Simulation summary

r²SCAN+rVV10 predicts that single Ta atom on freestanding InSe monolayer with one Se vacancy in the top Se layer (at the lowest-energy site) (remark: a lower state that displaces an atom of the sheet isn't counted) has a Δz from the sheet mid-plane (positive upward) of 1.19 angstrom, a net atomic charge of Ta from Bader analysis of 0.88 e, a Hirshfeld magnetic moment of Ta of 0.66 μB, a net spin moment of 1 μB, a shortest Ta–In interatomic distance of 2.64 angstrom and a shortest Ta–Se interatomic distance of 2.75 angstrom.